formula; symmetry; case; functional; remark; calculated band gap E_g [eV]
Ti2Ni3Rh3 intermetallic; R-3m, rhombohedral; -; PBEsol; -; 0.00
O2 S1 Se1 Te2; Pm, monoclinic; -; HSE06+D3; -; 2.29
Fe1 Ge4 O4; Ibam, orthorhombic; -; r2SCAN+rVV10; -; 0.00
Ti2SiN; R-3m; on the lattice of Ti2GeN; HSE06; -; 0.00
Cl2 H4 Mn1 O2; C2/m, monoclinic; +3% uniaxial deformation along [001], cell otherwise fixed; HSE06; not the ground state; 5.04
Sr2Cd3ZnGa4; P-4m2; -; HSE06; -; 0.00
erbium platinum oxide (ErPtO2); R-3m, rhombohedral; constrained to the ErNiO2 lattice; HSE06; -; 0.00
C6 F15 P1; R-3, rhombohedral; at 1.5 gigapascals; r2SCAN+D3(BJ); -; 5.17